r²SCAN+D3(BJ)-ATM run on ilmenite-type ZnSiO3, copper at the silicon position, 1-in-8 replacement finished: total magnetic moment per cell = 1 Bohr magnetons, largest on-site spin moment = 0.596 Bohr magnetons
PET-MAD-S 1.6 (machine-learned potential) run on FrRbK2Br3Cl (space group Pm, No. 6) finished: volume = 40.2 A^3/atom
BEEF-vdW run on (100) CdHgSSe surface (space group Pmn21, No. 31), 8.5 Å slab finished: valence band maximum below the vacuum level = 6.01 eV
v2-sregTM run on (010) ZrPdGe surface (space group P21/m, No. 11), 7.9 Å slab finished: electronic DOS in a window of about ±0.2 eV centered on the Fermi energy = 0.604 states/eV per atom
r²SCAN run on Sc6NiGa2 (space group P-62m, No. 189), neutral scandium monovacancy (14-fold site), pure-element reservoirs, 27-atom supercell (remark: doubtful) finished: formation energy E_f = 2.38 eV
r²SCAN run on (100) MgZn4S4Se surface (space group Imm2, No. 44), 3.9 Å slab finished: calculated bandgap = 3.13 eV
r²SCAN+D3(BJ)-ATM run on Li2MgTiO4 (space group I-4m2, No. 119) (remark: doubtful) finished: m_h* (harmonic average over directions) = 1.465 mₑ
HSE run on NbCuIn2 (space group P4/mmm) finished: electronic DOS in a window of about ±0.4 eV centered on the Fermi energy = 0.203 states/eV per atom
r²SCAN+D3(BJ) run on thortveitite-type In2Si2O7, zirconium at the indium position, 1-in-8 replacement finished: substitutional energy = -3.23 eV
r²SCAN+D3(BJ) run on CdCN2 (space group R-3m, No. 166), gold at the cadmium position, 1-in-8 replacement finished: total magnetic moment per cell = 1 Bohr magnetons, largest on-site spin moment = 0.421 Bohr magnetons
r²SCAN run on ordered Ge0.875Si0.125 (space group Pm, No. 6), phosphorus at the germanium position (site 7 of 7), 1-in-28 replacement finished: substitutional energy = 0.54 eV
r²SCAN run on Mg3Pd12Al (space group P4/mmm, No. 123), neutral aluminum-on-magnesium antisite (site 2 of 2), periodic cell with 32 atoms finished: electronic DOS in a window of about ±0.4 eV centered on the Fermi energy = 0.776 states/eV per atom